Task: estimate the DFT-PBEsol result for TiO2 in the rutile structure with Al on 2 of the Ti sites and 1 O site left vacant in 8 formula units (lowest arrangement found, (110) film clamped to the lattice of SnO2, space group P1) (remark: not checked against measurements; the film keeps a shear from its dopants' order).
Answer: strain imposed on the film's plane through the basal lattice constant (positive if tensile) 4.86 % and strain imposed on the film's plane through lattice constant c (positive if tensile) 8.95 %